| Crystal | Symmetry | Method | Result |
|---|---|---|---|
| YAlSn2 | P4/mmm | r2SCAN | Drude plasma energy ħΩ_p 6.97 eV; root-mean-square Fermi velocity 10.5 ×10⁵ m/s; bulk resistivity × electron mean free path 11.1 ×10⁻¹⁶ Ω m²; plasma frequency along the direction where it is lowest 6.95 eV; largest principal plasma frequency 6.97 eV; ρλ product along the best axis 11.1 ×10⁻¹⁶ Ω m² |
| Nb5Si4 | P41212 | r2SCAN | Drude plasma energy ħΩ_p 2.63 eV; root-mean-square Fermi velocity 2.71 ×10⁵ m/s; bulk resistivity × electron mean free path 20.7 ×10⁻¹⁶ Ω m²; plasma frequency along the direction where it is lowest 2.08 eV; largest principal plasma frequency 2.87 eV; ρλ product along the best axis 18.0 ×10⁻¹⁶ Ω m² |
| Fe2AuAl3 | P4/mmm | r2SCAN | Drude plasma energy ħΩ_p 3.44 eV; root-mean-square Fermi velocity 3.57 ×10⁵ m/s; bulk resistivity × electron mean free path 16.2 ×10⁻¹⁶ Ω m²; plasma frequency along the direction where it is lowest 2.03 eV; largest principal plasma frequency 3.96 eV; ρλ product along the best axis 12.1 ×10⁻¹⁶ Ω m² |
| Sc3Mo3Ru10B4 | Amm2 | r2SCAN | Drude plasma energy ħΩ_p 2.56 eV; root-mean-square Fermi velocity 3.35 ×10⁵ m/s; bulk resistivity × electron mean free path 26.8 ×10⁻¹⁶ Ω m²; plasma frequency along the direction where it is lowest 1.73 eV; largest principal plasma frequency 3.61 eV; ρλ product along the best axis 14.3 ×10⁻¹⁶ Ω m² |
| Ba3Rh2HfO9 | P-3m1 | r2SCAN | Drude plasma energy ħΩ_p 1.42 eV; root-mean-square Fermi velocity 1.35 ×10⁵ m/s; bulk resistivity × electron mean free path 35.1 ×10⁻¹⁶ Ω m²; plasma frequency along the direction where it is lowest 1.41 eV; largest principal plasma frequency 1.44 eV; ρλ product along the best axis 31.3 ×10⁻¹⁶ Ω m² |
| Zr6RhGa | R-3 | r2SCAN | Drude plasma energy ħΩ_p 3.04 eV; root-mean-square Fermi velocity 2.59 ×10⁵ m/s; bulk resistivity × electron mean free path 14.8 ×10⁻¹⁶ Ω m²; plasma frequency along the direction where it is lowest 2.97 eV; largest principal plasma frequency 3.08 eV; ρλ product along the best axis 14.7 ×10⁻¹⁶ Ω m² |
| LaScGaAl | F-43m | r2SCAN | Drude plasma energy ħΩ_p 3.95 eV; root-mean-square Fermi velocity 5.81 ×10⁵ m/s; bulk resistivity × electron mean free path 19.9 ×10⁻¹⁶ Ω m² |
| NiRhB | Fdd2 | r2SCAN | Drude plasma energy ħΩ_p 3.42 eV; root-mean-square Fermi velocity 3.17 ×10⁵ m/s; bulk resistivity × electron mean free path 14.1 ×10⁻¹⁶ Ω m²; plasma frequency along the direction where it is lowest 3.01 eV; largest principal plasma frequency 3.76 eV; ρλ product along the best axis 11.8 ×10⁻¹⁶ Ω m² |
| La9In3N2 | P-3m1 | r2SCAN | Drude plasma energy ħΩ_p 2.50 eV; root-mean-square Fermi velocity 3.36 ×10⁵ m/s; bulk resistivity × electron mean free path 27.9 ×10⁻¹⁶ Ω m²; plasma frequency along the direction where it is lowest 2.37 eV; largest principal plasma frequency 2.75 eV; ρλ product along the best axis 23.4 ×10⁻¹⁶ Ω m² |
| TiNiRuRh | Pmmm | r2SCAN | Drude plasma energy ħΩ_p 5.72 eV; root-mean-square Fermi velocity 4.29 ×10⁵ m/s; bulk resistivity × electron mean free path 7.02 ×10⁻¹⁶ Ω m²; plasma frequency along the direction where it is lowest 5.15 eV; largest principal plasma frequency 5.99 eV; ρλ product along the best axis 6.11 ×10⁻¹⁶ Ω m² |
| Ca2Mg3Ga | R-3m | r2SCAN | Drude plasma energy ħΩ_p 4.82 eV; root-mean-square Fermi velocity 6.09 ×10⁵ m/s; bulk resistivity × electron mean free path 14.1 ×10⁻¹⁶ Ω m²; plasma frequency along the direction where it is lowest 4.45 eV; largest principal plasma frequency 5.47 eV; ρλ product along the best axis 11.8 ×10⁻¹⁶ Ω m² |
| Zr6AuIn | Pm-3 | r2SCAN | Drude plasma energy ħΩ_p 3.17 eV; root-mean-square Fermi velocity 3.07 ×10⁵ m/s; bulk resistivity × electron mean free path 16.4 ×10⁻¹⁶ Ω m² |
| Pt5ZnP | P4/mmm | r2SCAN | Drude plasma energy ħΩ_p 4.31 eV; root-mean-square Fermi velocity 5.13 ×10⁵ m/s; bulk resistivity × electron mean free path 15.0 ×10⁻¹⁶ Ω m²; plasma frequency along the direction where it is lowest 4.24 eV; largest principal plasma frequency 4.35 eV; ρλ product along the best axis 14.8 ×10⁻¹⁶ Ω m² |
| BaLaIrO6 | P312 | r2SCAN | Drude plasma energy ħΩ_p 0.89 eV; root-mean-square Fermi velocity 0.99 ×10⁵ m/s; bulk resistivity × electron mean free path 65.2 ×10⁻¹⁶ Ω m²; plasma frequency along the direction where it is lowest 0.69 eV; largest principal plasma frequency 1.21 eV; ρλ product along the best axis 36.0 ×10⁻¹⁶ Ω m² |
| Y2FeIr4Si3 | P-4m2 | r2SCAN | Drude plasma energy ħΩ_p 2.23 eV; root-mean-square Fermi velocity 2.71 ×10⁵ m/s; bulk resistivity × electron mean free path 28.9 ×10⁻¹⁶ Ω m²; plasma frequency along the direction where it is lowest 1.79 eV; largest principal plasma frequency 2.42 eV; ρλ product along the best axis 24.9 ×10⁻¹⁶ Ω m² |
| Gd4C2Br3 | Pnma | r2SCAN | Drude plasma energy ħΩ_p 1.93 eV; root-mean-square Fermi velocity 4.06 ×10⁵ m/s; bulk resistivity × electron mean free path 59.8 ×10⁻¹⁶ Ω m²; plasma frequency along the direction where it is lowest 0.06 eV; largest principal plasma frequency 2.52 eV; ρλ product along the best axis 35.4 ×10⁻¹⁶ Ω m² |